DFT results

We ran r2SCAN meta-GGA on Ga3RhMg3 [C2/m] and found that its interband ε2 (0.5 eV) is 89, its interband ε2 (0.75 eV) is 59, its interband ε2 (1 eV) is 36, its interband ε2 (1.25 eV) is 28, its interband ε2 (1.5 eV) is 24 and its interband ε2 (2 eV) is 18.
When GaMg4Ba2Si3 [P-4m2] is calculated with r2SCAN meta-GGA, the interband ε2 (0.5 eV) is 20, the interband ε2 (0.75 eV) is 16, the interband ε2 (1 eV) is 15, the interband ε2 (1.25 eV) is 12, the interband ε2 (1.5 eV) is 8.9 and the interband ε2 (2 eV) is 11.
When Pd2Pt3Ag [P4/mmm] is calculated with r2SCAN meta-GGA, the interband ε2 (3 eV) is 11 and the interband ε2 (5 eV) is 4.5.
We ran r2SCAN meta-GGA on Au3PtBa2 [Pmm2] and found that its interband ε2 (3 eV) is 10 and its interband ε2 (5 eV) is 4.9.